Simulation summary

a (010)-oriented Pb$_2$SnSe$_2$Te surface (Imm2) (film thickness 12.4 Å) was studied in DFT-PBEsol, where its ionization potential (IP) equals 4.28 eV.

Within DFT (LDA), a (100)-oriented LiBiSeTe surface (Pmn2$_1$) (film thickness 4.4 Å) is found to have an ionization potential (IP) of 5.07 eV.

Within DFT-PBE, a (010)-oriented barium disulfide surface (C2/c) (film thickness 4.8 Å) is found to have an ionization potential (IP) of 5.21 eV.

Within revPBE, a (11$\bar{2}$0)-oriented ordered PbS$_{0.5}$Se$_{0.5}$ surface (R$\bar{3}$m) (film thickness 8.5 Å) is found to have an ionization potential (IP) of 4.49 eV.

Within DFT-PBEsol, a (001)-oriented yttrium niobate surface (P2/c) (film thickness 5.3 Å) is found to have an ionization potential (IP) of 7.27 eV.

The (100) surface of Cu3In2AlO6 (C2/m) (21.1 Å film) was studied in SCAN, where its ionization potential (IP) equals 5.93 eV.

A 2D sheet of boron phosphide (P6$_3$/mmc) (thickness of 5 layers) was studied in DFT-r2SCAN, where its ionization potential (IP) equals 5.34 eV.

Within DFT-PBEsol, a (11$\bar{2}$0)-oriented Mg$_2$PCl surface (P$\bar{6}$m2) (film thickness 9.0 Å) is found to have an ionization potential (IP) of 5.03 eV.

Within DFT-HSE06, the (010) surface of Al4PAs2Sb (Cm) (6.1 Å film) (remark: doubtful: the step to a band edge, which was taken from another method's bands, may not hold here) is found to have an ionization potential (IP) of 5.71 eV.

Within HSE06@PBE, the (0001) surface of SnO2 (P3121) (10.6 Å film) is found to have an ionization potential (IP) of 8.88 eV. Experiment gives SnO2 (P42/mnm) an ionisation energy of 7.9 eV.

Within RPBE, a film with its surfaces parallel to the (110) planes of cadmium telluride (≈14 Å thick, Te → S substitution at the outermost Te sites) is found to have an ionization potential (IP) of 5.24 eV.

Within DFT-PBEsol, a (11$\bar{2}$0)-oriented InGaAsSb surface (P3m1) (film thickness 6.4 Å) is found to have an ionization potential (IP) of 5.05 eV.